Calculated properties

crystal	symmetry	case	functional	remark	result
gaseous Ir(OMe)	-	name: methoxoiridium	ωB97M-V//ωB97X-D3(BJ)	a ground state's spin is unsure	iridium 5d content of the orbital containing the added electron in the relaxed negative ion 91 %; iridium 6s content of the orbital containing the added electron in the relaxed negative ion 7 %; rms radius of the added electron's orbital at the anion equilibrium geometry 1.2 Å
pristine Ru(0001)	-	reaction HfI4 → HfI4* (between the inhibitors) at a full inhibitor layer of butanal (bound by butanal → C4H7O* + ½ H2; 3.8 per nm²), 1.57 nm² slab cell, gas phase at 10 Pa	transition-state theory on r2SCAN+rVV10	not checked against measurements; from a constrained structure, not a true saddle; the inhibitors move aside, over an unknown barrier; the top may be a constrained point on the way into the layer; with estimated vibrations	log10 of the attempt frequency for reaction from the adsorbed state in s⁻¹ at 250 °C 12.1; log10 of the rate constant from the adsorbed state in s⁻¹ at 250 °C 8.7
monoclinic ZrO2(-111), hydroxylated (4.5 bridging OH per nm²)	-	reaction [C2H5O]* + HfCl4 → Cl* + [C2H5O]HfCl3* at a full inhibitor layer of ethanol (bound by EtOH + OH* → C2H5O* + H2O; 4.5 per nm²), lateral cell area: 1.33 nm²	ωB97M-V//r2SCAN+rVV10	not checked against measurements; from a constrained structure, not a true saddle	apparent activation energy relative to the separated reactants -0.79 eV
Ir2P	Fm-3m	r2SCAN structure	r2SCAN + spin-orbit coupling + Boltzmann transport with a constant mean free path	the same calculation in r2SCAN missed its lab check; the lattice has imaginary phonons at 295 K in one or more functionals	Hall carrier concentration n_H at 295 K (from the magnitude of the mean R_H) 2.68 ×10²² cm⁻³; Hall mobility μ_H at 295 K per nanometer of mean free path 2.47 cm²/(V s)
single gas-phase pair of neutral Ag and Os atoms	-	lowest state found, E(AB) − E(A) − E(B)	scalar-relativistic Hartree-Fock	not checked against measurements; lacks spin-orbit coupling, which matters here	E_int at R = 1.8 Å 9.763 eV; E_int at R = 2 Å 4.303 eV; E_int at R = 2.2 Å 1.763 eV; E_int at R = 2.4 Å 0.550 eV
an isolated pair of neutral Al and Bi atoms	-	lowest electronic state found, classical scattering by the repulsive part of the potential, by centre-of-mass energy	scalar-relativistic PBE0	not checked against measurements	transport cross section at 100 eV 4.23 Å²; transport cross section at 300 eV 2.59 Å²; transport cross section at 1000 eV 1.36 Å²; transport cross section at 3000 eV 0.676 Å²
the aqueous cleavage of the Si-O bond of Si(OH)3-OH by NH2O⁻	-	3 further explicit waters, etchant at 1 mol/L, associative path	ωB97M-V/SMD//B3LYP-D4	this method missed its lab check	Δ‡G at 25 °C (greatest increase from the reactants or any preceding local minimum) 70.2 kJ/mol; per-bond log10 TST rate (rate in s⁻¹) for 1 M etchant at T = 25 °C 0.5; log_10 of the second-order transition-state theory rate constant per bond in M⁻¹ s⁻¹ (25 °C, dilute limit) 5.7
slab of Si(111) whose top-layer atoms are each capped with one H	-	etch step (*Si)SiHCl2 + HF(g) → *SiH + SiHCl2F(g) (HF breaking the last Si-Si back bond), periodic slab with a lateral area of 1.15 nm²	transition-state theory on RPBE//r2SCAN+rVV10	r2SCAN+rVV10 missed its lab check on barriers	log10 of the rate of passage through the TS in s⁻¹ per free site from the gas-phase reactant at 1 Torr and 25 °C -22.2; log10 of the rate of passage through the TS in s⁻¹ per free site from the gas-phase reactant at 1 Torr and 250 °C -11.5; log10 of the rate of passage through the TS in s⁻¹ per free site from the gas-phase reactant at 1 Torr and 600 °C -5.7
Pca2₁ ZrO2 with 12.5% Yb on cation sites, compensated by vacancies on 3.12% of O sites	-	σ = 0, single SQS configuration, Zr28Yb4O62	LDA	not checked against measurements; the polar phase is strongly distorted; the atoms moved further after the cell was relaxed, which leaves some stress	one third of the trace of the optical dielectric tensor 5.31
Ga2O3 (amorphous)	-	O atom (bonded to 3 Ga; to 4 Ga without the defect; 2.68 Å from the defect) at interstitial H (charge -1; as a hydroxyl; nearest metals Ga at 2.4 Å, Ga at 2.5 Å, Ga at 2.5 Å, Ga at 2.6 Å and Ga at 2.7 Å)	LAK on r2SCAN geometries	such values missed their lab check; a learned potential made the glass; metals trap two of the electrons, and in HSE06 such forms are almost never as stable as charge +1; includes a lasting rearrangement of the glass	oxygen-17 quadrupolar coupling C_Q 4.29 MHz
F interstitial at the Σ3 (111)[1-10] symmetric tilt grain boundary in CsCl-type NiAl	-	one segregated atom for every 0.57 nm² of boundary	r2SCAN	not checked against measurements	most negative segregation energy from an interstitial site in bulk NiAl (negative if segregation is favoured) -1.43 eV
a-InGaZnO (In:Ga:Zn = 1:2:1)	-	Zn atom (bonded to 4 O; 3.25 Å from the defect) at interstitial H (charge -1; as a hydroxyl; nearest metals Ga at 2.5 Å, Ga at 2.6 Å, Zn at 2.6 Å, In at 2.8 Å and Ga at 2.8 Å)	LAK on r2SCAN geometries	such values missed their lab check; a learned potential made the glass; it may ionize in a larger cell; metals trap two of the electrons, and in HSE06 such forms are almost never as stable as charge +1	C_Q(⁶⁷Zn) 26.2 MHz
gaseous BCl(AsH3)	-	name: (arsine)chloroboron	ωB97M-V//ωB97X-D3(BJ)	-	B-centred 2p character of the orbital holding the additional electron in the structurally rearranged anion 62 %; Cl-centred 3p character of the orbital holding the additional electron in the structurally rearranged anion 9 %; As-centred 4p character of the orbital holding the additional electron in the structurally rearranged anion 8 %; B-centred 2s character of the orbital holding the additional electron in the structurally rearranged anion 7 %; weight of the added electron's orbital outside the occupied free-atom shells after rearrangement of the anion 11 %; RMS orbital radius r_rms of the additional electron in the rearranged negative ion 2.0 Å
In0.5Ga0.5P(001)-2×2:H	-	reaction GaCH3(g) + H* → GaH(CH3)* (insertion in a surface bond) at a surface P atom, every dimer bearing a single H, lateral cell area of 1.28 nm²	HSE06-D3(BJ)//r2SCAN+rVV10	not checked against measurements; one random arrangement of the alloy	activation barrier relative to the adsorbed state 0.63 eV; TS energy vs. separated reactants -0.28 eV; activation energy for the back reaction 1.39 eV
yttrium aluminum garnet (YAG)	-	carbon on the oxygen site (CO), best-case growth conditions for incorporation, μ_C = 0 eV and μ_O = -5.36 eV with the elemental standard states as zero	r2SCAN with HSE06 band edges	an unsure finite-size correction; not checked against measurements	defect formation energy at the valence band maximum (q = +4) -6.58 eV; defect formation energy at the valence band maximum (q = +3) -4.07 eV
low quartz (silica)	-	hydrogen-hydrogen pair (H_i–H_i), charge 0, atom: Si with 4 O at 1.61 to 1.62 Å, 2.5 Å from the defect	r2SCAN ΔSCF	such values missed their lab check; the frozen core may make Si's shifts 10 to 20% too large	Si 2p core-level shift (CLS) referenced to the ideal bulk crystal 0.06 eV; initial-state Si 2p binding-energy shift with respect to the pristine crystal 0.08 eV; final-state contribution to the Si 2p core-level shift relative to the perfect crystal -0.02 eV
bare C54-phase TiSi2(001)	-	reaction Hf(NMe2)4 → C8H23HfN4* + H* (by C-H scission; Hf(NMe2)4 = tetrakis(dimethylamido)hafnium) at a full inhibitor layer of aniline (bound by aniline → C6H6N* + H*; 4.5 per nm²), 1.57 nm² slab cell, gas phase at 10 Pa	transition-state theory on optB88-vdW//r2SCAN+rVV10	not checked against measurements; a higher saddle may lie on the way; the inhibitors move aside, over an unknown barrier; the slab has a lower form; with estimated vibrations	E_a(from adsorbed state, 250 °C) in the Arrhenius rate law 2.83 eV; log10 of the rate constant from the adsorbed state in s⁻¹ at 250 °C -19.1; log10(k_rev/s⁻¹) at 250 °C 1.7; log10 of the reaction probability at 250 °C -31.3
atomic Cl adsorbed on amorphous Al2O3 with 7.2 F per nm²	-	at an adsorbate coverage of 0.90 per square nanometre	rev-vdW-DF2//r2SCAN+rVV10	not checked against measurements; one small patch, and a learned potential made the glass; the surface is metastable, as it has a lower form; a bond of the surface opens	E_slab+ads − E_slab − E_ads,free -0.87 eV; energy of adsorption from half an isolated Cl2 molecule 0.55 eV
the reaction cyclo[C(CHCH2)CHCHCHCHCH]* → cyclo[C(CHCH)CHCHCHCHCH]* + H* on Mo(111)	-	-	rev-vdW-DF2	this method missed its lab check	intrinsic activation energy of the surface step, from the adsorbed reactant 0.79 eV; E_TS relative to the gas-phase reactant -2.37 eV
wurtzite GaN	P63mc	interstitial Pt, net spin 1 μB at charge +1 and 0 μB at charge 0	DD-r2SCAN + one-dimensional multiphonon theory with HSE06 coupling	other routes probably dominate; depends on where the coupling is taken; such values missed their lab check badly, and real capture can be far faster	σ_n (direct multiphonon, 300 K, q = +1) 4.3e-23 cm²
gas-phase dissociative electron attachment e⁻ + TeMe(SH) → TeMe + SH⁻	-	-	B2GP-PLYP-D3(BJ)//ωB97X-D3(BJ)	not checked against measurements	0 K thermochemical limit for the reaction -0.02 eV
amorphous In-Ga-Zn oxide (In:Ga:Zn = 1:4:1)	-	Ga atom (bonded to 4 O; 3.66 Å from the defect) at an O vacancy (charge 0; the missing O was bonded to 1 In and 1 Ga; nearest metals Ga at 1.6 Å, In at 1.7 Å, Ga at 2.8 Å, Zn at 3.0 Å and Ga at 3.7 Å)	r2SCAN	not checked against measurements; a learned potential made the glass; with the core hole its sign may differ	ΔE_B(Ga 1s, initial state) with respect to the pristine-film Ga average -0.18 eV; Ga 1s binding energy shift without final-state effects, relative to the same atom in the absence of the defect -0.17 eV
amorphous TiO2 surface bearing 4.1 OH groups per nm²	-	reaction MoCl5 → MoCl4* + Cl* at a full inhibitor layer of (dimethylamino)trimethylsilane (bound by SiMe3(NMe2) + H* → SiC3H9* + C2H7N; 3.4 per nm²), less one molecule per cell,, 1.46 nm² slab cell, gas phase at 10 Pa	transition-state theory on rev-vdW-DF2//r2SCAN+rVV10	not checked against measurements; from a constrained structure, not a true saddle; one patch of a glass that a learned potential made; with estimated vibrations	log10 of the rate constant from the adsorbed state in s⁻¹ at 400 °C 11.4
gas-phase dissociative ionization e⁻ + Ta(NtBu)Br → TaBr + NtBu⁺ (rearranged) + 2 e⁻	-	-	PBE0-D3(BJ)//ωB97X-D3(BJ)	not checked against measurements; includes a large, rough spin-orbit shift; a ground state's spin is unsure	0 K thermochemical limit for the reaction 11.96 eV
bare W(110) surface	-	Si atom (in Cl2Si; bonded to 2 Cl, and to 4 W of the surface) of reacted Si2Cl6 (split into ClSi (on W), Cl2Si (on W) and 3 × Cl (on W)), surface concentration Γ = 0.88 nm⁻²	r2SCAN+rVV10	other products may be lower	smallest bonded Si–Cl distance 2.07 Å; d_max(Si–Cl) 2.30 Å; minimum Si–W bond distance to the substrate 2.44 Å; maximum Si–W bond distance to the substrate 2.98 Å; height above the topmost non-hydrogen atom of the adsorbate-free surface 1.9 Å
single gas-phase pair of neutral Li and Pd atoms	-	lowest state found, E(AB) − E(A) − E(B)	scalar-relativistic PBE0	not checked against measurements	E_int at R = 0.35 Å 818.4 eV; E_int at R = 0.4 Å 572.9 eV; E_int at R = 0.45 Å 410.1 eV; E_int at R = 0.5 Å 300.2 eV; E_int at R = 0.6 Å 170.6 eV; E_int at R = 0.7 Å 102.1 eV
silicon carbide	P63mc	nitrogen replacing carbon at the silicon-core 90° Shockley partial basal dislocation, 4H polytype, Burgers vector 1/3⟨1-100⟩, line along ⟨11-20⟩, glide plane (0001), core structure: glide set, with the double-period reconstruction, one defect per 12.3 Å of line	r2SCAN	this method missed its lab check in Si	defect–dislocation binding energy for q = +1, positive for attraction 0.36 eV
electron-impact ion-pair formation of Zn⁺ and Cl⁻ from gas-phase ZnCl	-	-	PBE0-D3(BJ)//ωB97X-D3(BJ)	not checked against measurements	0 K thermochemical limit for the reaction 8.00 eV
amorphous In-Ga mixed oxide with a molar In-to-Ga ratio of 3:1	-	In atom (bonded to 6 O and 1 H; to 6 O without the defect; 1.91 Å from the defect) at interstitial H (charge -1; as H on metal; nearest metals In at 1.8 Å, In at 1.9 Å, Ga at 2.8 Å, Ga at 3.0 Å and Ga at 3.7 Å)	r2SCAN	such values missed their lab check, which had only other elements; a learned potential made the glass; usually not the lowest form at this charge	¹¹⁵In quadrupolar coupling constant C_Q 137 MHz; electric field gradient asymmetry parameter 0.46
reaction of NH3 with Sn(OH)3–OSn(OH)3 (model compound for SnO2) that cleaves the Sn–O linkage in aqueous solution	-	3 additional explicit water molecules, 1 M etchant, pathway in which the metal first binds the incoming group	PBE0-D3(BJ)/SMD//B3LYP-D4	this method missed its lab check; the change with temperature is unreliable; the metal has fewer neighbors than in many solids, so may react far more easily than its film; the metal may hold too few waters; ωB97M-V's barriers on metals are below measured ones; forms with a further bridge, which can be much lower, were left out	per-bond log10 TST rate (rate in s⁻¹) for 1 M etchant at T = 80 °C 4.9
gaseous tBuCHO	-	name: 2,2-dimethylpropanal	CCSD(T)//ωB97X-D3(BJ)	-	vertical ionization potential 9.78 eV; adiabatic ionization energy 9.48 eV
amorphous WO3 with 4.1 OH per nm² (a model of tungsten's native oxide)	-	MoOCl4 adsorbed, 1.46 nm² cell, gas at 10 Pa	transition-state theory on optB88-vdW//r2SCAN+rVV10	not checked against measurements; one patch of a glass that a learned potential made	log10 of the equilibrium site occupancy (fraction of sites) by the intact molecule at 250 °C, neglecting reactions -4.1